Computed values

formula & system & theory & remark & result \\
\hline
a-SiO2 with a surface OH coverage of 4.1 per nm² & reaction O-H* + SiH2(NEt2)2 → O-SiH(NEt2)2* + H2 (SiH2(NEt2)2 = bis(diethylamino)silane), A = 1.45 nm², P = 10 Pa & transition-state theory on optB88-vdW//r2SCAN+rVV10 & r2SCAN+rVV10 missed its lab check on sticking probabilities; one patch of a glass that a learned potential made; the adsorbed and transition states count from slightly different forms of the surface; the slab has a lower form; with estimated vibrations & log10 of the rate constant of the reaction from the adsorbed state in s⁻¹ (250 °C) -2.4 \\
a-HfO2 with a surface OH coverage of 6.7 per nm² & reaction O-[C4H12NSi]* + Ru(EtCp)2 → O-Ru(EtCp)* + [C4H12NSi]EtCp (Ru(EtCp)2 = bis(ethylcyclopentadienyl)ruthenium) at a full inhibitor layer of bis(dimethylamino)dimethylsilane (bound by SiMe2(NMe2)2 + H* → SiC4H12N* + C2H7N; 1.7 per nm²), A = 1.19 nm², P = 10 Pa & transition-state theory on ωB97M-V//r2SCAN+rVV10 & not checked against measurements; from a constrained structure, not a true saddle; one patch of a glass that a learned potential made; with estimated vibrations & log10 of the rate constant of the reaction from the adsorbed state in s⁻¹ (250 °C) -40.8 \\
a-Al2O3 with a surface OH coverage of 7.2 per nm² & reaction Mo(C6H6)2 → Mo(C6H6)* + C6H6 at a full inhibitor layer of bis(dimethylamino)dimethylsilane (bound by SiMe2(NMe2)2 + H* → SiC4H12N* + C2H7N; 1.8 per nm²), A = 1.11 nm², P = 10 Pa & transition-state theory on optB88-vdW//r2SCAN+rVV10 & not checked against measurements; from a constrained structure, not a true saddle; one patch of a glass that a learned potential made; the slab has a lower form; with estimated vibrations & log10 of the rate constant of the reaction from the adsorbed state in s⁻¹ (250 °C) -1.5 \\
amorphous Si3N4 surface with 4.3 NH2 nm⁻² and 4.3 NH nm⁻² & reaction N-H* + MoCl5 → N-MoCl4* + HCl at a full inhibitor layer of acetylacetone (enol) (bound by Hacac + NH2* → C5H7O2* + NH3; 3.4 per nm²), A = 1.16 nm², P = 10 Pa & transition-state theory on rev-vdW-DF2//r2SCAN+rVV10 & not checked against measurements; from a constrained structure, not a true saddle; its edge-sharing tetrahedra may be unusually reactive; one patch of a glass that a learned potential made; the slab has a lower form; with estimated vibrations & log10 of the rate constant of the reaction from the adsorbed state in s⁻¹ (400 °C) -33.9 \\
bare W(110) & reaction [S]* + SiH3(NiPr2) → NiPr2* + [S]SiH3 (SiH3(NiPr2) = (diisopropylamino)silane) at a full inhibitor layer of butanethiol (bound by BuSH → C4H9* + S* + ½ H2; 2.7 per nm²), 1.48 nm² cell, gas at 10 Pa & transition-state theory on optB88-vdW//r2SCAN+rVV10 & not checked against measurements; from a constrained structure, not a true saddle; with estimated vibrations & log10 of the rate constant of the reaction from the adsorbed state in s⁻¹ (250 °C) -28.1 \\
clean Cu(111) surface & reaction SiMe2(nBu)(NMe2) → SiMe2(nBu)* + NMe2* (SiMe2(nBu)(NMe2) = butyl(dimethylamino)dimethylsilane), A = 1.48 nm², P = 10 Pa & transition-state theory on rev-vdW-DF2//r2SCAN+rVV10 & this method missed its lab check on sticking probabilities; with estimated vibrations & log10 of the rate constant of the reaction from the adsorbed state in s⁻¹ (250 °C) -5.1 \\
clean Ru(0001) surface & reaction MoO2Cl2 → MoOCl2* + O* at a full inhibitor layer of butylphosphonic acid (bound by BuPO3H2 → PC4H10O3* + ½ H2; 5.7 per nm²), A = 1.57 nm², P = 10 Pa & transition-state theory on optB88-vdW//r2SCAN+rVV10 & not checked against measurements; an inhibitor lifts off the surface, over an unknown barrier; from a constrained structure, not a true saddle; includes a rearrangement of the surface; other bonds change too; the adsorbed precursor is ionized, so this holds only at about one per cell; the inhibitors move aside, over an unknown barrier; the reference layer relaxed to a lower form; the top may be a constrained point on the way into the layer; with estimated vibrations & log10 of the rate constant of the reaction from the adsorbed state in s⁻¹ (400 °C) -3.4 \\
clean Mo(110) surface & reaction Ru(EtCp)2 → Ru(EtCp)* + EtCp* (Ru(EtCp)2 = bis(ethylcyclopentadienyl)ruthenium) at a full inhibitor layer of butylphosphonic acid (bound by BuPO3H2 → PC4H10O3* + ½ H2; 5.9 per nm²), A = 1.54 nm², P = 10 Pa & transition-state theory on rev-vdW-DF2//r2SCAN+rVV10 & not checked against measurements; a structure isn't fully relaxed; a surface atom is drawn up, over an unknown barrier; from a constrained structure, not a true saddle; its electronic state is in doubt; with estimated vibrations & log10 of the rate constant of the reaction from the adsorbed state in s⁻¹ (250 °C) -76.2 \\
clean TiN(100) surface & reaction [C4H7O]* + Hf(NMe2)4 → NMe2* + [C4H7O]Hf(NMe2)3* (Hf(NMe2)4 = tetrakis(dimethylamido)hafnium) at a full inhibitor layer of butanal (bound by butanal → C4H7O* + ½ H2; 5.6 per nm²), less one molecule per cell,, A = 1.78 nm², P = 10 Pa & transition-state theory on optB88-vdW//r2SCAN+rVV10 & not checked against measurements; an unconfirmed saddle; with estimated vibrations & log10 of the rate constant of the reaction from the adsorbed state in s⁻¹ (250 °C) -8.9 \\
amorphous MoO3 with 4.1 OH/nm² (model of the native oxide on Mo) & reaction BuSH → SBu* + H* (by S-H scission; BuSH = butanethiol), A = 1.46 nm², P = 10 Pa & transition-state theory on rev-vdW-DF2//r2SCAN+rVV10 & this method missed its lab check on sticking probabilities; an upper limit; from a constrained structure, not a true saddle; one patch of a glass that a learned potential made; with estimated vibrations & log10 of the rate constant of the reaction from the adsorbed state in s⁻¹ (250 °C) 1.4 \\